When monoclinic Ca2LaLuCu2Se6 in Pm is calculated with HSE, the ⟨d⟩ from the Lu site to its 6 NNs is 2.837 Å.
We ran r²SCAN on monoclinic Lu5HfN6 in C2/m and found that its ⟨d⟩ from the Lu site to its 6 NNs is 2.364 Å.
When monoclinic LuBi3Mo4N12 in C2 is calculated with HSE, the ⟨d⟩ from the Lu site to its 6 NNs is 2.363 Å.